Calculated properties

Compound; Space group; Case; Theory; Result
monoclinic Bi11SbF36; #5; -; r2SCAN0; net magnetic moment μ 0.00 μB per atom
Sr3SnV12O32; Cm; -; r2SCAN+U; V/N 14.2 Å³ per atom
HfMoC2; R3m; interstitial B; r2SCAN; "binding energy of a single interstitial B atom -1.61 eV; V(host + one B atom) − V(host) 3.9 Å^3; change in total cell magnetisation on addition of one boron atom 0.00 μB"
tetragonal FeSb2O6; #136; face: (0 0 1); a learned potential, on slabs that it relaxed and DFT didn't; "average surface energy of the equilibrium crystal shape from slabs relaxed with a machine-learned potential rather than DFT 1.25 J m-2; percentage area of the dominant form in the equilibrium habit, from slabs optimised with a machine-learned interatomic potential and not DFT 39 %; equilibrium crystal shape (ECS) flatness (slabs relaxed by ML potential, not DFT) 1; equilibrium morphology elongation (slabs optimised with an ML potential, not with DFT) 1.13; Wulff shape sphericity (MLIP-relaxed slabs, no DFT relaxation) 0.94; relative area of the {001} form in the equilibrium morphology (slabs optimised with a machine-learning force field, not by DFT) 12.1 %"
MnCo5Ga2; P4/mmm; -; r2SCAN; heat of formation -0.19 eV per atom
Nb36CrSi23; Pmm2; (101) surface; r2SCAN; E_surf 2.42 J m-2
trigonal Ge3TeSe2; #164; V_Te⁰, Te-rich; r2SCAN+rVV10; ΔEf 1.53 eV
α-Al4SiC4; -; -; a fit to the RPA's screening (on r2SCAN's bands); inverse screening length μ 1.34 Å⁻¹